Simulation summary

| Crystal | Space group | System | Method | Result | measured |
|---|---|---|---|---|---|
| BaSr5Mg2Ag4 | I4/mmm, tetragonal | - | HISS | volume 34 A^3/atom | - |
| Ga2Al2N3As | P3m1, trigonal | +3% biaxial strain in the (0001) plane, other dimensions held | LDA | electronic DOS in a window of about ±0.2 eV centered on the Fermi energy 0.094 states/eV per atom | - |
| LaZn2GaAl | Imm2 | - | MACE-MPA-0 (machine-learned potential) | polycrystalline shear modulus in the Voigt-Reuss-Hill approximation 44.72 GPa; VRH Young's modulus 110.8 GPa; Poisson's ratio νH in the Hill approximation 0.239; longitudinal wave velocity of the polycrystalline aggregate 4.640 km/s; transverse acoustic velocity vT in polycrystalline form 2.719 km/s; elastic Debye temperature θD 330.0 K | - |
| Sn3Ge3Si4 | R3m, rhombohedral | - | LDA+SOC | theoretical band gap Eg 0.0 eV | - |
| FrAgCu2Se2 | C2/m, monoclinic | +2% biaxial strain in the (010) plane | DD-PBE0 | theoretical band gap Eg 3.0 eV | - |
| ZrRh2Cu | Fm-3m, cubic | on the lattice of NbRh2Cu | r2SCAN+D3(BJ) | electronic DOS in a window of about ±0.2 eV centered on the Fermi energy 0.822 states/eV per atom; average band velocity magnitude at EF 2.886 10⁵ m/s | - |
| CsNaLiAs | R3m, rhombohedral | - | OFR2 | formation energy from the elements -0.5 eV atom⁻¹ | - |
| wurtzite ZnO | P63mc | - | HSE06 | theoretical minimum direct band gap 2.508 eV | band gap 3.44 eV (0 K, direct) |